Calculated properties

Au2AgNiIn2 [C2] by r2SCAN → N(E) within ~0.2 eV of EF 0.403 states/eV per atom
CaGeSi [Imma] by PET-OMAD-S (machine-learned potential) → atomic volume 19.3 Å3/atom
InGaP2 [Cm] by GW (G0W0 from r2SCAN) → theoretical energy gap 1.87 eV; vs measured: InGaP2 (phase not stated): band gap = 1.83 eV (p-type)
La2GaTe [R-3m] by PET-MAD-S 1.6 (machine-learned potential) → elastic constant C44 36.23 GPa, Poisson's ratio (Hill) 0.329, aggregate compressional wave velocity VP 3.606 km/s, transverse elastic wave velocity in the polycrystal 1.820 km/s, Debye temperature from elastic constants 189.4 K
Ca2Co2AgAuGe4 [C222] by PBEsol+DMFT (remark: not the ground state) → theoretical energy gap 0.00 eV
CdGaAlSSe3 [P1] by SevenNet-0 (machine-learned potential) → atomic volume 26.1 Å3/atom
gallium orthoniobate [I-4], +2% uniaxial strain along [110], other dimensions held by PBEsol (remark: without LO-TO splitting) → highest-frequency Γ mode without LO–TO splitting 984 cm⁻¹
zinc silicon nitride [I-42d], +2% biaxial strain in the (110) plane by PET-MAD-S 1.6 (machine-learned potential) → strain energy per atom 11.03 meV/atom, average of the two in-plane principal stresses (tension taken as positive) 8.316 GPa